Relaxed structures from a DFT study of an N vacancy near the interface of HfO2 on GaN(0001)

They can include metastable forms and reference structures, such as a clean host or a free molecule. Learned potentials proposed many of the starting structures, and made any amorphous part.

A periodic cell (Ga75H4Hf36N74O73, charge +1), relaxed in HSE06:
262
Lattice="11.4785 0 0 -0.4415 11.47 0 0.3635 -0.1144 23.3649" pbc="T T T"
N 6.722 0.42 0.091
N 8.952 2.602 0.099
N 5.777 3.381 0.092
N 2.57 3.977 0.124
N 4.892 6.39 0.137
N 10.25 7.872 0.1
N 0.996 10.257 0.124
N 0.57 1.59 0.206
N 10.974 4.721 0.171
N 1.84 7.027 0.159
N 6.998 8.636 0.215
N 4.166 9.348 0.234
N 8.007 5.639 0.28
N 9.332 10.926 0.338
N 3.667 0.982 0.371
Ga 4.374 4.572 0.719
Ga 0.552 8.436 0.667
Ga 8.818 9.078 0.719
Ga 8.485 0.845 0.79
Ga 10.732 2.908 0.828
Ga 7.546 3.788 0.782
Ga 1.257 5.255 0.777
Ga 9.831 6.11 0.825
Ga 5.842 10.079 0.845
Ga 2.799 10.601 0.765
Ga 5.393 1.628 0.87
Ga 2.246 2.203 0.901
Ga 6.63 6.862 0.948
Ga 3.564 7.615 0.877
Ga -0.337 11.387 0.993
N 4.443 4.577 2.726
N 0.506 8.397 2.714
N 8.884 9.134 2.729
N 8.47 0.761 2.759
N 5.381 1.541 2.806
N 2.27 2.262 2.841
N 10.68 3.003 2.802
N 7.576 3.816 2.759
N 1.354 5.313 2.774
N 9.775 6.102 2.785
N 3.572 7.622 2.837
N 5.826 9.974 2.806
N 2.731 10.67 2.765
N 6.66 6.858 2.856
N -0.371 11.411 2.894
Ga 1.789 7.102 3.252
Ga 6.714 0.275 3.428
Ga 3.613 0.984 3.406
Ga 8.901 2.535 3.411
Ga 5.799 3.334 3.392
Ga 2.704 4.057 3.402
Ga 11.072 4.8 3.41
Ga 8.015 5.587 3.428
Ga 4.89 6.328 3.427
Ga 10.215 7.891 3.38
Ga 7.132 8.666 3.411
Ga 4.059 9.43 3.402
Ga 0.988 10.146 3.424
Ga 9.309 10.912 3.412
Ga 0.506 1.747 3.464
N 5.804 3.314 5.35
N 6.702 0.237 5.372
N 3.602 0.996 5.36
N 0.504 1.755 5.405
N 8.906 2.532 5.376
N 2.701 4.095 5.364
N 11.106 4.834 5.376
N 8.009 5.595 5.381
N 4.889 6.359 5.376
N 10.243 7.876 5.354
N 7.14 8.646 5.37
N 4.036 9.394 5.363
N 0.969 10.13 5.38
N 9.33 10.923 5.368
Ga 8.467 0.739 6.014
Ga 5.376 1.514 5.972
Ga 2.275 2.275 5.985
Ga 10.666 3.039 6.035
Ga 7.576 3.804 5.998
Ga 4.479 4.571 5.998
Ga 1.377 5.348 6.018
Ga 9.775 6.103 6.016
Ga 6.681 6.874 6.012
Ga 3.597 7.636 6.022
Ga 0.508 8.367 6.025
Ga 8.9 9.151 6.026
Ga 5.819 9.92 6.003
Ga 2.727 10.683 6.002
Ga 11.096 11.429 5.999
N 11.541 -0.02 7.946
N 5.386 1.496 7.909
N 2.282 2.275 7.924
N 7.586 3.8 7.947
N 4.49 4.573 7.934
N 5.804 9.91 7.947
N 2.72 10.68 7.942
N 8.47 0.723 7.964
N 10.674 3.049 8.002
N 1.383 5.346 7.967
N 9.775 6.102 7.972
N 6.673 6.875 7.966
N 3.572 7.626 7.96
N 0.497 8.376 7.967
N 8.897 9.154 7.978
Ga 3.622 1.007 8.539
Ga 5.81 3.273 8.537
Ga 2.733 4.049 8.548
Ga 6.693 0.218 8.585
Ga 0.534 1.751 8.593
Ga 8.893 2.505 8.582
Ga 11.09 4.847 8.639
Ga 8 5.594 8.586
Ga 4.91 6.35 8.601
Ga 1.82 7.122 8.628
Ga 10.194 7.879 8.645
Ga 7.128 8.662 8.636
Ga 4.047 9.419 8.6
Ga 0.947 10.187 8.564
Ga 9.356 10.929 8.639
N 6.699 0.201 10.526
N 3.642 1.011 10.459
N 8.891 2.484 10.549
N 5.813 3.255 10.459
N 2.76 4.04 10.478
N 7.978 5.588 10.53
N 4.029 9.416 10.547
N 0.937 10.196 10.493
N 0.565 1.764 10.56
N 11.105 4.856 10.641
N 4.877 6.357 10.559
N 1.798 7.118 10.592
N 10.192 7.881 10.595
N 7.116 8.676 10.584
N 9.38 10.936 10.597
Ga 2.367 2.268 11.126
Ga 10.673 3.026 11.068
Ga 7.548 3.785 11.052
Ga 4.524 4.528 11.12
Ga 1.465 5.279 11.14
Ga 6.668 6.893 11.148
Ga 0.468 8.452 11.124
Ga 2.707 10.721 11.083
Ga 8.442 0.668 11.163
Ga 5.396 1.491 11.162
Ga 3.566 7.657 11.197
Ga 11.58 -0.019 11.251
Ga 9.702 6.122 11.293
Ga 8.88 9.16 11.335
Ga 5.773 9.94 11.267
O 10.595 2.789 12.914
O 7.511 3.679 12.917
O 4.79 4.222 12.943
O 2.052 5.275 12.946
H 8.861 9.248 12.889
O 2.5 11.032 12.861
O 5.368 1.269 12.961
O 2.493 2.398 13.016
O 6.402 6.886 12.985
O 0.634 8.63 12.99
O 0.334 0.087 13.117
O 8.307 0.609 13.081
O 9.27 6.247 13.063
O 3.392 7.864 13.075
O 5.644 9.917 13.123
Hf 8.812 2.468 13.893
Hf 1.534 7.052 13.898
Hf 0.693 1.936 13.984
Hf 6.429 5.091 14.089
Hf 3.919 0.825 14.168
Hf 5.14 8.033 14.185
Hf 3.336 4.345 14.337
Hf 1.225 10.209 14.331
O 4.699 6.029 14.614
Hf 6.875 11.087 14.609
O 11.44 5.994 14.69
O 8.982 4.099 15.041
Hf 9.428 6.192 15.001
O 6.809 9.012 14.981
O 1.879 0.814 15.147
O 1.475 3.419 15.197
O 3.079 10.458 15.165
O 10.457 1.84 15.359
O 3.972 2.531 15.447
O 2.414 5.921 15.426
O 5.567 0.381 15.548
O 7.737 1.707 15.491
O 1.439 8.295 15.474
O 7.431 6.29 15.554
O 6.018 4.088 15.781
O 11.323 10.176 15.793
O 8.534 10.742 15.869
O 4.281 8.375 16.109
O 9.689 7.949 16.219
Hf 0.696 4.959 16.329
Hf 10.712 0.187 16.677
Hf 6.02 2.219 16.697
Hf 7.839 8.872 16.657
Hf 9.375 3.147 16.887
O 9.972 5.275 16.85
Hf 4.186 10.38 16.856
Hf 2.533 2.212 17.033
Hf 2.983 7.119 17.015
O 6.225 10.155 17.149
Hf 0 8.592 17.154
O 2.436 4.344 17.35
O 4.654 5.867 17.326
Hf 6.682 5.458 17.41
O 0.841 1.232 17.544
O 0.735 6.605 17.502
O 7.546 3.445 17.567
O 11.363 3.641 17.638
O 3.546 0.512 17.71
O 6.929 7.495 17.887
O 2.073 8.894 17.863
O 9.807 1.451 18.031
O 4.421 2.813 18.102
O 10.637 10.199 18.183
O 6.119 0.918 18.353
O 8.204 9.574 18.669
Hf 3.831 4.715 18.797
O 8.404 5.777 18.829
Hf 10.368 5.603 18.858
O 4.416 9.86 18.859
O 3.063 6.705 19.094
O 10.42 7.631 19.127
Hf 11.526 2.267 19.196
O 5.869 4.826 19.238
Hf 6.384 10.563 19.164
O 2.12 2.768 19.34
Hf 4.345 1.125 19.614
O 10.069 3.715 19.662
Hf 7.919 7.584 19.703
Hf 2.854 8.926 19.721
Hf 9.652 10.474 19.948
O 11.41 0.56 20.302
O 8.368 0.161 20.43
O 6.444 8.905 20.425
O 2.336 10.706 20.367
O 5.726 0.05 20.745
O 5.552 2.491 20.7
O 1.34 5.125 20.814
O 1.354 7.897 20.859
O 3.901 4.699 20.952
O 9.039 8.739 20.996
Hf 6.165 4.391 21.14
O 10.055 5.893 21.082
O 4.003 7.937 21.143
O 6.883 6.455 21.18
O 2.952 1.474 21.328
O 11.674 2.838 21.305
O 7.935 3.4 21.286
Hf 10.837 7.823 21.283
O 11.158 9.864 21.253
Hf 2.139 3.339 21.426
Hf 2.645 6.437 21.42
Hf 7.102 1.327 21.495
Hf 1.438 -0.054 21.61
Hf 9.997 3.921 21.682
Hf 5.793 8.02 22.051
H 3.972 0.975 22.719
H 8.268 5.758 22.654
H 9.805 10.81 22.694

A periodic cell (Ga75H4Hf36N74O73, net moment 1 μB), relaxed in HSE06:
262
Lattice="11.4785 0 0 -0.4415 11.47 0 0.3635 -0.1144 23.3649" pbc="T T T"
N 6.709 0.399 0.095
N 8.932 2.574 0.078
N 5.773 3.356 0.082
N 2.568 3.944 0.087
N 10.944 4.696 0.134
N 4.874 6.375 0.139
N 1.824 6.998 0.138
N 10.244 7.854 0.108
N 0.988 10.226 0.129
N 0.556 1.556 0.187
N 6.99 8.617 0.226
N 4.154 9.316 0.246
N 7.989 5.625 0.286
N 9.319 10.901 0.346
N 3.661 0.954 0.364
Ga 4.366 4.552 0.716
Ga 1.24 5.219 0.749
Ga 0.551 8.401 0.71
Ga 8.811 9.053 0.744
Ga 8.473 0.82 0.795
Ga 10.717 2.879 0.811
Ga 7.54 3.771 0.782
Ga 9.818 6.091 0.828
Ga 2.788 10.575 0.777
Ga 5.382 1.607 0.877
Ga 2.236 2.175 0.883
Ga 3.528 7.581 0.917
Ga 5.83 10.058 0.862
Ga 6.611 6.845 0.966
Ga -0.345 11.356 0.997
N 4.436 4.567 2.718
N 1.326 5.23 2.691
N 0.522 8.354 2.729
N 8.884 9.11 2.746
N 8.461 0.74 2.761
N 5.375 1.531 2.809
N 2.263 2.229 2.82
N 10.66 2.968 2.779
N 7.569 3.804 2.757
N 9.764 6.088 2.783
N 5.817 9.956 2.814
N 2.728 10.652 2.767
N 6.637 6.845 2.871
N 3.521 7.594 2.861
N -0.376 11.386 2.893
Ga 6.704 0.259 3.436
Ga 3.606 0.964 3.409
Ga 8.889 2.517 3.411
Ga 5.789 3.33 3.394
Ga 2.69 4.029 3.378
Ga 11.059 4.768 3.389
Ga 8.005 5.58 3.434
Ga 1.74 6.985 3.413
Ga 10.236 7.873 3.404
Ga 7.128 8.652 3.427
Ga 4.044 9.399 3.418
Ga 0.987 10.113 3.429
Ga 9.306 10.894 3.42
Ga 0.499 1.726 3.456
Ga 4.854 6.329 3.454
N 2.704 4.074 5.339
N 6.708 0.25 5.377
N 3.606 1.008 5.36
N 0.498 1.758 5.397
N 8.896 2.529 5.375
N 5.8 3.332 5.351
N 11.068 4.807 5.353
N 7.999 5.611 5.386
N 4.838 6.401 5.404
N 10.306 7.883 5.377
N 7.157 8.649 5.383
N 4.069 9.436 5.371
N 0.975 10.167 5.38
N 9.332 10.922 5.374
Ga 1.373 5.399 5.873
Ga 8.469 0.74 6.016
Ga 5.376 1.528 5.969
Ga 2.271 2.281 5.976
Ga 10.66 3.038 6.027
Ga 7.575 3.815 5.995
Ga 4.463 4.595 5.99
Ga 9.784 6.114 6.005
Ga 6.651 6.885 6.015
Ga 8.934 9.139 6.029
Ga 5.832 9.93 6.008
Ga 2.737 10.696 6.002
Ga 11.101 11.432 5.996
Ga 3.495 7.71 6.066
Ga 0.635 8.372 6.053
N 11.545 -0.008 7.949
N 5.391 1.508 7.909
N 2.282 2.288 7.92
N 7.589 3.809 7.947
N 4.494 4.586 7.932
N 1.39 5.378 7.894
N 8.477 0.734 7.97
N 10.678 3.059 7.999
N 9.779 6.114 7.968
N 6.681 6.884 7.974
N 3.602 7.647 8.022
N 0.494 8.398 8.009
N 8.902 9.162 7.984
N 5.815 9.926 7.957
N 2.728 10.695 7.951
Ga 3.624 1.023 8.536
Ga 5.809 3.287 8.531
Ga 2.721 4.079 8.512
Ga 6.699 0.232 8.585
Ga 0.537 1.762 8.587
Ga 8.898 2.518 8.578
Ga 11.112 4.866 8.602
Ga 8.009 5.605 8.58
Ga 4.919 6.363 8.607
Ga 1.831 7.136 8.615
Ga 10.202 7.889 8.647
Ga 7.134 8.671 8.636
Ga 4.058 9.437 8.616
Ga 0.952 10.201 8.572
Ga 9.362 10.936 8.637
N 6.704 0.215 10.53
N 3.646 1.027 10.46
N 8.896 2.497 10.549
N 5.818 3.267 10.457
N 2.76 4.058 10.457
N 7.986 5.598 10.531
N 0.943 10.213 10.504
N 0.569 1.776 10.56
N 11.114 4.869 10.623
N 4.888 6.364 10.572
N 1.803 7.127 10.597
N 10.193 7.891 10.605
N 7.121 8.687 10.59
N 4.037 9.437 10.566
N 9.384 10.946 10.6
Ga 7.552 3.796 11.048
Ga 2.37 2.288 11.113
Ga 10.679 3.043 11.057
Ga 4.524 4.538 11.11
Ga 1.469 5.292 11.129
Ga 6.676 6.903 11.149
Ga 0.474 8.462 11.118
Ga 2.712 10.738 11.087
Ga 8.448 0.681 11.159
Ga 5.4 1.505 11.161
Ga 3.572 7.669 11.19
Ga 11.584 -0.007 11.25
Ga 9.711 6.13 11.288
Ga 8.885 9.17 11.339
Ga 5.781 9.954 11.271
O 10.601 2.8 12.909
O 7.516 3.688 12.919
O 4.792 4.228 12.938
O 2.053 5.278 12.941
H 8.861 9.265 12.895
O 2.506 11.043 12.869
O 5.369 1.28 12.962
O 2.498 2.413 13.01
O 6.416 6.899 12.992
O 0.641 8.639 12.993
O 0.336 0.092 13.121
O 8.314 0.617 13.082
O 9.281 6.246 13.065
O 3.398 7.874 13.077
O 5.658 9.93 13.131
Hf 8.82 2.476 13.89
Hf 1.541 7.057 13.89
Hf 0.698 1.941 13.976
Hf 6.427 5.099 14.083
Hf 3.924 0.834 14.171
Hf 5.145 8.041 14.184
Hf 3.333 4.345 14.326
Hf 1.233 10.213 14.334
O 4.702 6.038 14.609
Hf 6.883 11.092 14.607
O 11.447 6.002 14.692
O 9.003 4.101 15.044
Hf 9.436 6.193 15.002
O 6.81 9.017 14.992
O 1.882 0.82 15.143
O 1.483 3.422 15.193
O 3.086 10.467 15.17
O 10.464 1.837 15.353
O 3.975 2.539 15.449
O 2.419 5.919 15.42
O 5.577 0.388 15.549
O 7.747 1.715 15.491
O 1.456 8.293 15.475
O 7.439 6.289 15.554
O 6.028 4.092 15.776
O -0.148 10.171 15.797
O 8.537 10.743 15.87
O 4.288 8.387 16.109
O 9.688 7.949 16.226
Hf 0.701 4.958 16.328
Hf 10.719 0.186 16.672
Hf 6.026 2.227 16.697
Hf 7.84 8.879 16.668
Hf 9.385 3.148 16.889
O 9.984 5.272 16.86
Hf 4.195 10.392 16.86
Hf 2.529 2.22 17.039
Hf 2.982 7.132 17
Hf -0.001 8.592 17.169
O 6.229 10.162 17.161
O 4.663 5.872 17.311
O 2.437 4.353 17.355
Hf 6.689 5.464 17.407
O 0.848 1.209 17.542
O 0.738 6.605 17.499
O 7.553 3.454 17.568
O 11.386 3.609 17.606
O 3.553 0.524 17.706
O 6.919 7.501 17.889
O 2.063 8.901 17.862
O 9.81 1.448 18.028
O 4.434 2.83 18.096
O 10.619 10.201 18.183
O 6.119 0.922 18.351
O 8.191 9.574 18.684
Hf 3.84 4.739 18.787
O 8.413 5.802 18.83
Hf 10.379 5.629 18.863
O 4.41 9.864 18.861
O 3.071 6.72 19.069
O 10.457 7.651 19.123
Hf 11.531 2.258 19.186
O 5.878 4.844 19.237
Hf 6.374 10.568 19.182
O 2.139 2.727 19.313
Hf 4.344 1.152 19.609
O 10.085 3.724 19.639
Hf 7.888 7.589 19.721
Hf 2.849 8.921 19.72
Hf 9.644 10.473 19.953
O 11.407 0.555 20.3
O 8.362 0.165 20.443
O 6.423 8.91 20.449
O 2.317 10.684 20.381
O 5.718 0.067 20.748
O 5.554 2.503 20.692
O 1.36 5.112 20.764
O 3.909 4.704 20.941
O 1.347 7.888 20.852
O 9.033 8.727 20.992
Hf 6.163 4.402 21.142
O 10.065 5.894 21.072
O 3.994 7.923 21.137
O 6.873 6.455 21.19
O 2.954 1.464 21.321
O 11.686 2.838 21.286
O 7.936 3.412 21.275
Hf 10.836 7.826 21.302
O 11.14 9.866 21.267
Hf 2.155 3.333 21.408
Hf 2.634 6.435 21.426
Hf 7.097 1.338 21.513
Hf 1.429 -0.061 21.625
Hf 10.003 3.917 21.671
Hf 5.767 8.014 22.082
H 3.979 0.939 22.712
H 8.249 5.747 22.662
H 9.792 10.774 22.702

A periodic cell (Ga75H4Hf36N74O73, charge -1), relaxed in HSE06:
262
Lattice="11.4785 0 0 -0.4415 11.47 0 0.3635 -0.1144 23.3649" pbc="T T T"
N 6.7 0.383 0.097
N 8.914 2.551 0.059
N 5.772 3.335 0.071
N 2.571 3.917 0.053
N 10.917 4.676 0.102
N 4.864 6.363 0.136
N 1.813 6.976 0.13
N 10.241 7.841 0.115
N 0.981 10.202 0.134
N 0.547 1.531 0.169
N 6.986 8.603 0.235
N 7.976 5.615 0.291
N 4.146 9.293 0.252
N 3.656 0.931 0.356
N 9.31 10.881 0.353
Ga 4.362 4.536 0.714
Ga 1.226 5.184 0.721
Ga 0.55 8.374 0.748
Ga 8.464 0.8 0.801
Ga 10.702 2.856 0.796
Ga 7.537 3.757 0.783
Ga 9.809 6.077 0.833
Ga 8.808 9.035 0.769
Ga 2.78 10.554 0.789
Ga 5.374 1.589 0.882
Ga 2.228 2.154 0.871
Ga 3.508 7.555 0.944
Ga 5.823 10.043 0.877
Ga 6.598 6.832 0.981
Ga -0.351 11.333 1.001
N 1.304 5.159 2.624
N 4.43 4.558 2.709
N 0.538 8.32 2.748
N 8.453 0.724 2.763
N 5.37 1.522 2.81
N 2.257 2.199 2.802
N 10.643 2.938 2.759
N 7.564 3.795 2.755
N 9.758 6.078 2.781
N 8.887 9.091 2.762
N 5.812 9.942 2.821
N 2.726 10.635 2.769
N 6.623 6.835 2.883
N 3.493 7.575 2.873
N -0.38 11.366 2.891
Ga 6.696 0.247 3.444
Ga 3.6 0.947 3.413
Ga 8.88 2.502 3.414
Ga 5.781 3.326 3.397
Ga 2.68 4.003 3.36
Ga 11.049 4.74 3.372
Ga 8 5.575 3.442
Ga 10.258 7.858 3.432
Ga 7.127 8.64 3.442
Ga 4.033 9.376 3.437
Ga 0.986 10.088 3.444
Ga 9.305 10.88 3.429
Ga 0.493 1.71 3.451
Ga 4.828 6.327 3.479
Ga 1.714 6.881 3.505
N 2.71 4.038 5.319
N 11.035 4.782 5.334
N 6.711 0.26 5.382
N 3.612 1.016 5.361
N 0.49 1.765 5.391
N 8.886 2.525 5.376
N 5.799 3.346 5.351
N 7.992 5.625 5.392
N 4.794 6.431 5.424
N 10.362 7.89 5.4
N 7.17 8.651 5.394
N 4.093 9.469 5.378
N 0.974 10.218 5.384
N 9.33 10.922 5.381
Ga 1.376 5.439 5.712
Ga 11.541 -0.027 5.997
Ga 8.469 0.74 6.02
Ga 5.376 1.539 5.967
Ga 2.267 2.28 5.971
Ga 10.654 3.04 6.022
Ga 7.575 3.825 5.993
Ga 4.444 4.612 5.983
Ga 9.799 6.124 5.998
Ga 6.622 6.893 6.018
Ga 8.964 9.128 6.034
Ga 5.841 9.936 6.013
Ga 2.744 10.709 6.003
Ga 3.38 7.782 6.099
Ga 0.774 8.397 6.096
N 1.393 5.406 7.842
N 5.392 1.52 7.911
N 2.28 2.299 7.92
N 7.59 3.819 7.949
N 4.494 4.597 7.93
N 11.544 0.008 7.957
N 8.479 0.745 7.976
N 10.679 3.07 7.999
N 9.78 6.126 7.968
N 6.684 6.892 7.98
N 8.902 9.172 7.992
N 5.821 9.94 7.966
N 2.73 10.71 7.961
N 3.618 7.666 8.067
N 0.483 8.425 8.061
Ga 3.624 1.037 8.534
Ga 5.807 3.301 8.526
Ga 2.708 4.106 8.482
Ga 6.701 0.245 8.585
Ga 0.537 1.776 8.585
Ga 8.902 2.531 8.576
Ga 11.131 4.886 8.57
Ga 8.015 5.615 8.575
Ga 4.92 6.376 8.606
Ga 1.832 7.151 8.603
Ga 7.135 8.68 8.635
Ga 4.063 9.451 8.626
Ga 0.953 10.219 8.585
Ga 9.365 10.944 8.638
Ga 10.204 7.901 8.652
N 2.759 4.072 10.443
N 6.707 0.229 10.535
N 3.649 1.042 10.463
N 5.82 3.278 10.457
N 7.989 5.608 10.534
N 0.947 10.231 10.521
N 0.57 1.788 10.565
N 8.899 2.508 10.553
N 11.117 4.882 10.614
N 4.894 6.372 10.581
N 1.804 7.138 10.607
N 10.189 7.902 10.62
N 7.122 8.698 10.595
N 4.041 9.455 10.582
N 9.386 10.956 10.606
Ga 7.554 3.808 11.046
Ga 2.372 2.306 11.103
Ga 10.683 3.06 11.051
Ga 4.522 4.548 11.101
Ga 1.47 5.304 11.119
Ga 6.678 6.912 11.147
Ga 0.475 8.473 11.113
Ga 2.715 10.754 11.092
Ga 8.452 0.693 11.156
Ga 5.401 1.518 11.161
Ga 3.575 7.68 11.181
Ga 11.585 0.006 11.253
Ga 9.715 6.138 11.287
Ga 8.885 9.18 11.345
Ga 5.785 9.966 11.273
O 10.606 2.812 12.908
O 7.522 3.697 12.922
O 4.798 4.237 12.934
O 2.057 5.28 12.938
H 8.85 9.282 12.902
O 2.511 11.053 12.877
O 5.372 1.292 12.964
O 2.505 2.423 13.007
O 6.427 6.913 12.996
O 0.644 8.649 12.998
O 0.339 0.097 13.127
O 8.319 0.626 13.085
O 9.285 6.245 13.071
O 3.403 7.884 13.079
O 5.669 9.944 13.138
Hf 8.827 2.484 13.888
Hf 1.547 7.063 13.88
Hf 0.703 1.946 13.968
Hf 6.428 5.111 14.076
Hf 3.929 0.842 14.174
Hf 5.148 8.05 14.182
Hf 3.334 4.347 14.317
Hf 1.241 10.216 14.337
O 4.708 6.048 14.606
Hf 6.89 11.096 14.606
O 11.453 6.007 14.693
O 9.023 4.103 15.049
Hf 9.445 6.192 15.006
O 6.812 9.021 15.001
O 1.885 0.828 15.144
O 1.493 3.426 15.184
O 3.091 10.476 15.177
O 10.47 1.833 15.347
O 2.425 5.919 15.413
O 5.586 0.396 15.549
O 7.757 1.724 15.496
O 3.98 2.545 15.453
O 1.472 8.29 15.473
O 7.448 6.291 15.557
O 6.039 4.097 15.769
O -0.141 10.165 15.799
O 8.54 10.742 15.871
O 4.295 8.398 16.11
O 9.689 7.947 16.237
Hf 0.708 4.956 16.324
Hf 10.726 0.184 16.666
Hf 6.032 2.237 16.694
Hf 7.841 8.883 16.676
Hf 9.396 3.147 16.892
O 10.003 5.266 16.872
Hf 4.204 10.402 16.865
Hf 2.523 2.224 17.041
Hf 2.983 7.142 16.984
Hf 0.002 8.592 17.182
O 6.232 10.168 17.172
O 4.67 5.875 17.298
O 2.443 4.36 17.355
Hf 6.694 5.47 17.402
O 0.859 1.178 17.546
O 0.743 6.604 17.494
O 7.56 3.465 17.57
O 11.415 3.563 17.56
O 3.562 0.536 17.704
O 6.904 7.509 17.89
O 2.06 8.907 17.861
O 9.813 1.443 18.026
O 4.446 2.844 18.094
O 10.604 10.202 18.18
O 6.127 0.929 18.349
O 8.18 9.574 18.697
Hf 3.846 4.757 18.78
O 8.423 5.833 18.827
Hf 10.389 5.663 18.867
O 4.406 9.875 18.866
O 3.077 6.73 19.047
O 10.506 7.677 19.12
Hf 11.536 2.248 19.175
O 5.886 4.863 19.237
Hf 6.369 10.576 19.196
O 2.148 2.71 19.292
Hf 4.355 1.177 19.6
O 10.106 3.738 19.608
Hf 7.855 7.598 19.735
Hf 2.851 8.909 19.719
Hf 9.641 10.472 19.956
O 11.41 0.548 20.293
O 2.301 10.651 20.404
O 8.362 0.169 20.453
O 6.405 8.919 20.471
O 5.563 2.515 20.684
O 1.374 5.103 20.741
O 5.719 0.085 20.75
O 3.915 4.705 20.93
O 1.348 7.878 20.854
O 9.031 8.713 20.984
Hf 6.16 4.413 21.145
O 10.076 5.898 21.061
O 3.993 7.905 21.131
O 6.866 6.458 21.197
O 2.957 1.454 21.301
O 11.691 2.834 21.267
O 7.94 3.428 21.264
Hf 10.839 7.83 21.318
O 11.123 9.868 21.282
Hf 2.164 3.325 21.393
Hf 2.631 6.43 21.44
Hf 7.101 1.352 21.53
Hf 1.424 -0.07 21.637
Hf 10.008 3.916 21.654
Hf 5.749 8.012 22.111
H 3.987 0.908 22.703
H 8.236 5.739 22.668
H 9.78 10.747 22.71
